## HfZrMoSe6 (R3, rhombohedral)
TASK results
net moment: 0.22 μB per atom

## K2NiPbO4 (P2/m, monoclinic), ferromagnetically ordered
PBEsol+U results
net moment: 0.25 μB per atom

## Mg2MnGa3 (R-3m, rhombohedral)
r²SCAN results
net moment: 0.00 μB per atom

## FeCu3 (I4/mmm)
r²SCAN results
net moment: 0.79 μB per atom

## PdCrSe4 (P2/m, monoclinic), ↑↓↑↓ spin stacking of (001) planes
r²SCAN+rVV10 results
net moment: 0.00 μB per atom

## GdCoAl5 (P4/mmm)
HSE06 results
net moment: 1.01 μB per atom

## CaMnRuGe2 (I-4m2), spins up-up-down
AM05 results
net moment: 0.18 μB per atom

## MgLaFe2Sb2 (P-3m1, trigonal)
PBEsol results
remark: doubtful
net moment: 0.59 μB per atom

## MnS (P42/mnm), at 2.5 GPa
r²SCAN results
net moment: 0.00 μB per atom

## FeCo5Ge3 (P63/mcm, hexagonal)
r²SCAN results
net moment: 0.78 μB per atom

## GdCuAl4Ge2 (R-3m)
PBEsol results
net moment: 0.88 μB per atom

## MnFe3PdNi3 (Imm2, orthorhombic)
PBEsol results
net moment: 1.68 μB per atom

## PuBr3 (P63/m)
HSE06 results
net moment: 1.25 μB per atom

## HfMnGaC (P-6m2), spins ferromagnetic
PBEsol results
net moment: 0.31 μB per atom

## Mn4FePtPd4 (P4mm, tetragonal), at the lattice parameters of Mn4FePtNi4
r²SCAN results
net moment: 2.07 μB per atom

## Fe4Ga3Ge (R3, rhombohedral)
WC results
net moment: 0.90 μB per atom

## FePt2Ga (P4/mmm, tetragonal)
LDA results
net moment: 0.77 μB per atom

## C10H14N4NiO10 (P-1, triclinic), 6 GPa
rVV10 results
net moment: 0.05 μB per atom

## U2N2Te (I4/mmm, tetragonal), strained +5.4% in shear between [100] and [001]
LDA results
net moment: 0.79 μB per atom

## CaMn2Sb2 (P-3m1, trigonal)
HSE06 results
remark: not the ground state
net moment: 1.87 μB per atom

## CoAu2CuBi2 (C2/m)
PBEsol results
net moment: 0.00 μB per atom

## MnZn (P4/mmm, tetragonal), ↑↑ spin arrangement
PBEsol results
net moment: 1.39 μB per atom

## Pt4PdFe7 (P-1, triclinic)
PBEsol results
net moment: 1.75 μB per atom

## La2FeAlO6 (C2/m), +3% biaxial strain in the (001) plane, other dimensions held
PBEsol results
net moment: 0.50 μB per atom